First-principles data

Calculations on PbCeBr6 (P-31c) with r2SCAN+rVV10 yield a magnetic moment of 0.0 μB per atom.

Calculations on V6Ta2Hf (P-3m1) with GGA-PBE yield a volume of 15 Å³ per atom.

Calculations on SnGa2BaSe6 (C2/c) with HSE06 yield a theoretical band gap of 0.4 eV. Measurements on SnGa2BaSe6 (trigonal, R3) find a band gap of 1.95 eV.

With r²SCAN, we obtain for Mg2NCl (R-3m) a volume of 14 Å³ per atom.